Calculated properties

| Compound | Symmetry | System | Functional | Remark | Result |
|---|---|---|---|---|---|
| the gas-phase oxidative addition Ir(acac) + SiH2Cl2 → Ir(SiH2Cl)(acac)Cl | - | acac: acetylacetonate | transition-state theory with Eckart tunneling on ωB97M-V//ωB97X-D3(BJ) | this method missed its lab check on rates; in ωB97M-V at 300 °C it's limited by collisions, so only an upper bound; overstated, as the saddle lies below the reactants; may be far slower at low pressure | log10 of the reaction efficiency k/k_coll at 100 °C in the high-pressure limit 0.0; log10 of the reaction efficiency k/k_coll at 200 °C in the high-pressure limit 0.0; log10 of the reaction efficiency k/k_coll at 300 °C in the high-pressure limit 0.0; log10 of the reaction efficiency k/k_coll at 400 °C in the high-pressure limit 0.0 |
| hydrolytic cleavage of the Si–H bond in SiF3-H in liquid water | - | 3 further explicit waters, in pure water, associative path | ωB97M-V/C-PCM//B3LYP-D4 | this method missed its lab check | activation free energy at 25 °C (largest rise from the reactants or any earlier minimum) 70.5 kJ/mol; common logarithm of the transition-state theory (TST) rate per bond per second in pure water at 25 °C 0.4 |
| As-site-doped InAs (F-43m) with 6.6×10²⁰ Se atoms per cm³ (3.7% of that sublattice) | - | periodic array of neutral dopants, at the undoped r2SCAN+rVV10 lattice, no spin-orbit coupling | LAK on r2SCAN geometries | not checked against measurements; the sampled k-points may miss some valleys | EF − EC 1.227 eV |
| cubic tantalum carbide | - | substitutional Ga on the Ta site (Ga_Ta) | DFT-PBEsol | not checked against measurements | triply degenerate eigenvalue of the elastic dipole tensor (> 0 for dilatation of the crystal) -1.4 eV |
| cluster of 2 Ta atoms on the bare monoclinic HfO2(-111) surface | - | lowest form found, unreacted with the surface | DFT-PBEsol | the same calculation in r2SCAN+rVV10 missed its lab check; rests on an intact structure that is metastable against reacting with the surface; a cluster reacted with the surface in this method; the heaped form may be barely stable, or a saddle | cluster binding energy per atom vs. separated adatoms on the surface (positive = bound) 1.35 eV; detachment energy of one atom to an isolated adatom 2.70 eV; excess energy per atom relative to the bulk metal 3.60 eV; mean adsorption energy per atom relative to free atoms (positive = exothermic) 5.33 eV |
| amorphous Al2O3 with 7.2 OH per nm² | - | reaction O-H* + AlMe2(OiPr) → O-AlMe2* + iPrOH (AlMe2(OiPr) = isopropoxodimethylaluminium) at a full inhibitor layer of acetic acid (bound by AcOH + OH* → C2H3O2* + H2O; 5.4 per nm²), 1.11 nm² cell, gas at 10 Pa | transition-state theory on r2SCAN+rVV10 | not checked against measurements; one patch of a glass that a learned potential made; the reference layer relaxed to a lower form; the slab has a lower form; with estimated vibrations | Arrhenius activation energy Ea with the adsorbed state as initial state, T = 250 °C 2.30 eV; log10(A / s⁻¹) for the reaction from the adsorbed state at 250 °C 13.1; common logarithm of the forward reaction rate coefficient (per second, from the adsorbed state) at 250 °C -9.1; log10 of the backward rate constant (s⁻¹) at 250 °C 7.5; log10 of the probability of reaction per gas-surface collision at 250 °C -18.0 |
| a Si dangling bond (backed by two Ge and one Si) near the interface of HfO2/SiO2 on Si0.75Ge0.25(001) strained to Si | - | 0.6 Å into the Si0.75Ge0.25 from interface 4, the lower (001) face of Si0.75Ge0.25 against SiO2, total charge +1, reaction: Si-H → bare Si + H in a nearby bond | DFT-HSE06 | one path at one site in one model; this method missed its lab check | Ea,rev 0.74 eV |
| Si0.5Ge0.5(100)-(2×1), with one H on each dimer atom | - | etch step (*Ge)(*GeH)(*Si)SiH + HF(g) → (*GeH)(*Si)SiHF + *GeH (HF breaking the Si-Ge back bond), at the Si that starts bonded to H at 1.49, Si at 2.36, Ge at 2.40 and Ge at 2.45 Å, whose 2.40 Å bond breaks, 1.22 nm² cell | HSE06-D3(BJ)//r2SCAN+rVV10 with a ωB97M-V cluster correction | r2SCAN+rVV10 missed its lab check on barriers; one random arrangement of the alloy | activation energy Ea with respect to the adsorbed reactant state 1.73 eV; transition-state energy relative to the separated reactants 1.53 eV; Ea,rev 1.92 eV |
| amorphous InGaZnO4 | - | Ga atom (bonded to 4 O; 2.93 Å from the defect) at interstitial H (charge +1; as a hydroxyl; nearest metals Zn at 2.4 Å, Zn at 2.5 Å, Zn at 2.5 Å, In at 2.7 Å and Ga at 2.9 Å) | HSE06 on r2SCAN geometries | such values missed their lab check; a learned potential made the glass | C_Q (e²qQ/h) of ⁷¹Ga 22.1 MHz |
| Ag | Fm-3m | free-standing 0.55 nm diameter [110] nanowire, 4 atoms per repeat | DFT-r2SCAN | - | Fermi-level DOS per atom 0.251 states/(eV atom) |
| Ti(C6H4O2)(OH)3(H2O)⁻ (aq) | - | distorted octahedral, singlet, ligand bound by 2 phenolic O; ligand, in any protonation state: catecholate | ωB97M-V/SMD//B3LYP-D4 with no outer waters | - | ε_HOMO -7.496 eV; LUMO level (possibly a diffuse orbital) 0.761 eV; solvation energy from a continuum solvent model -295.9 kJ/mol; dipole moment about the center of mass 8.32 D |
| H-covered Si(001)-2×1, with one P atom as the first atom's partner in its dimer | - | reaction H* + H* → H2(g) (recombinative desorption) at neighbouring atoms of two dimers in one row (Si-H and Si-H), no H on P, 2.36 nm² cell | transition-state theory on rev-vdW-DF2//r2SCAN+rVV10 | r2SCAN+rVV10 missed its lab check on barriers | common logarithm of the reaction rate constant over the barrier (s⁻¹) at T = 400 °C -1.1; common logarithm of the reaction rate constant over the barrier (s⁻¹) at T = 600 °C 2.4; common logarithm of the reaction rate constant over the barrier (s⁻¹) at T = 800 °C 4.7; common logarithm of the reaction rate constant over the barrier (s⁻¹) at T = 1000 °C 6.2 |
| vacancy-compensated Mg-doped Pca2₁ HfO2, Mg on 3.12% of cation sites and vacancies on 1.56% of O sites | - | stress-free, one quasi-random Hf31MgO63 cell, uniform polarization reversal through the tetragonal structure | DFT-r2SCAN | not checked against measurements | transition-state energy for polarization switching, relative to the initial polar state 69.1 meV per formula unit; relative energy of the reversed state (initial state = 0, dopants not redistributed) 9.5 meV per formula unit; ferroelectric polarization Ps along c, half of the total reversal 2P_s 48.4 μC/cm2 |
| RuAl (ruthenium aluminide) | Pm-3m, cubic | suspended (110)-oriented film, 0.84 nm in thickness,, 4 atomic layers | PBEsol + non-self-consistent spin-orbit coupling on rescaled r2SCAN geometries | functionals differ widely on its moments | Fermi-level DOS per atom 0.880 states/(eV atom) |
| (111) face of bare rhodium | - | ordered monolayer of the thiol C8H18S (R-SH → RS* + ½ H2, R = octyl), 4.6 molecules per nm², 2 per cell | BEEF-vdW on rev-vdW-DF2 geometries | this kind of calculation missed its lab check; such changes were mostly too negative | coating-induced work function change -1.54 eV |
| Au(111) with 0.9 Cl per nm² on its terrace | - | etch step *AuCl + *Cl → AuCl2(g) (the Au is an adatom, and takes Cl from the terrace), 1.16 nm² cell | rev-vdW-DF2//r2SCAN+rVV10 | not checked against measurements; the saddle may be that of another motion | Ea 0.12 eV; Ea,rev (from the adsorbed products) 0.64 eV |
| the gas-phase dissociative electron attachment e⁻ + Li(OAc) → Li + OAc⁻ | - | - | B2GP-PLYP-D3(BJ)//ωB97X-D3(BJ) | not checked against measurements | thermodynamic threshold energy at 0 K 1.96 eV |
| OH-terminated wz-CoO(0001), 5.7 bridge-bonded OH per nm², a model for cobalt's native oxide | - | reaction pyridine → C5H4N* + H* (by C-H scission), 1.40 nm² cell | r2SCAN+rVV10 | other bonds change too | Bader net atomic charge of the reacting Co at the saddle point 1.22 e; Bader net atomic charge of the reacting O at the saddle point -1.21 e; Bader net atomic charge of the reacting C at the saddle point 0.16 e; Bader net atomic charge of the reacting H at the saddle point 0.43 e |
| elementary step AlH(CH3)2* + TaCl5* → AlH(CH3)2Cl* + TaCl4* on Al-terminated Al3Ta(110) | - | - | rev-vdW-DF2 | this method puts whole depositions too far uphill; the program warned about an electronic state | reaction energy with each species adsorbed separately -0.79 eV |
| reaction Ti(N(CH3)2)3(Cp)* → Ti(cyclo[CCHCHCHCH])(N(CH3)2)3* + H* on Si-terminated TiSi(210) (axes b < c < a) | - | - | optB88-vdW//rev-vdW-DF2 | the same calculation in rev-vdW-DF2 missed its lab check; the barrier may be too low, as DFT didn't follow the whole path | forward barrier Ea,fwd, referenced to the adsorbed reactant 0.58 eV; TS energy vs. gas-phase reactant -0.76 eV |
| β-Ga2O3 (010), clean surface | - | top Ga atom (originally bonded to 3 O) carrying 1 hfac (the surface has 1 H on its O atoms), 1.37 nm² cell | r2SCAN+rVV10 | the surface is metastable, as it has a lower form | Bader partial charge on the gallium atom 1.97 e; total ligand charge from Bader analysis -0.76 e; distance the Ga atom is displaced outwards 0.23 angstrom; length of the shortest bond between Ga and a surface atom 1.76 angstrom; number of remaining Ga–surface bonds 3 |
| amorphous In-Ga-Zn oxide (In:Ga:Zn = 2:2:1) | - | O atom (bonded to 3 In at 2.07 to 2.11 Å), defect-free, quenched sample 6 | HSE06 on r2SCAN geometries | such values missed their lab check; a learned potential made the glass | ¹⁷O quadrupole coupling C_Q (eQV_zz/h) 5.48 MHz |
| SiO2 on Si3N4 (model 2) | - | Si atom (bonded to 4 O at 1.61 to 1.64 Å; 0.3 Å into the amorphous Si3N4 from the interface) in a stack | DFT-HSE06 | one small model of the interface | IAO partial charge on Si in the ground state 1.81 e |
| OH/NH-terminated β-Si3N4(0001) (6.0 OH/nm², 6.0 NH/nm²) | - | etch step (*N)2SiF2 + HF(g) + NH3(g) → (*N)SiF3 + *NH + NH3(g) (HF breaking the Si-N back bond, with NH3 as the proton's relay; once the site has reacted with 1 HF; the site also has a dative bond to *NH2), 1.50 nm² cell | r2SCAN+rVV10 | a lower adsorbed state, with the proton already passed, may exist; a proton is already shared or passed in the adsorbed state; the surface is metastable, as it has a lower form | zero-point vibrational energy (ZPVE) correction to the coadsorption energy of the two unreacted molecules 0.17 eV |
| pair of neutral Mn and Sn atoms in vacuum | - | lowest electronic state found, head-on collision, by centre-of-mass energy | scalar-relativistic CCSD(T) | not checked against measurements; less sure, as one determinant describes the pair poorly | distance of closest approach at 100 eV 1.118 angstrom; distance of closest approach at 300 eV 0.853 angstrom |
| β-ZrF4(100) surface | - | reaction Zr(OCH3)2* + 2 F* → Zr vacancy + ZrF2(OCH3)2(g) at a top Zr atom (originally bonded to 6 F), 1.54 nm² cell | ωB97M-V//r2SCAN+rVV10 | not checked against measurements; a state may be metastable | E_des of the etch product 4.07 eV |
| bare copper(111) | - | reaction [C4H9S]* + Hf(OiPr)4 → OiPr* + [C4H9S]Hf(OiPr)3 (Hf(OiPr)4 = tetraisopropoxohafnium) at a full inhibitor layer of butanethiol (bound by BuSH → C4H9S* + ½ H2; 6.1 per nm²), less one molecule per cell,, 1.48 nm² cell, gas at 10 Pa | transition-state theory on rev-vdW-DF2//r2SCAN+rVV10 | not checked against measurements; a higher saddle may lie on the way; a surface atom is drawn up, over an unknown barrier; an inhibitor lifts off the surface, over an unknown barrier; from a constrained structure, not a true saddle; the true top may be higher; with estimated vibrations | common logarithm of the forward reaction rate coefficient (per second, from the adsorbed state) at 250 °C -15.3 |
| GaN (gallium nitride) | - | H-vacancy pair (H_i–V_Ga), charge -1, spin 1/2, about C1 symmetry, nucleus: H with 1 N at 1.03 Å, part of the defect, 2.76 Å from the atom with the most spin | PBEsol on HSE06 geometries | - | ¹H Fermi contact coupling -0.08 MHz; axial component b of the ¹H hyperfine tensor (with A∥ = a + 2b) 2.27 MHz; Voronoi spin population of the atom 0.004 electrons |
| MoOFCl + O⁺ dissociation channel of isolated MoO2FCl⁺ | - | - | ωB97M-V//ωB97X-D3(BJ) | not checked against measurements | ΔE of dissociation at 0 K 7.81 eV |
| gaseous W(OH)3⁺ | - | singlet, cation of: trihydroxotungsten | ωB97M-V//ωB97X-D3(BJ) | - | electronic energy difference (triplet minus singlet) 0.45 eV |
| the gas-phase dissociative electron attachment e⁻ + AlCl2(SMe) → AlCl(SMe) + Cl⁻ | - | - | PBE0-D3(BJ)//ωB97X-D3(BJ) | not checked against measurements | thermodynamic threshold energy at 0 K 1.35 eV |
| TaSi2 | P6222 | Mg on Si's site | RPBE on r2SCAN geometries | not checked against measurements | solution energy of Mg relative to bulk Mg and bulk Si 1.22 eV |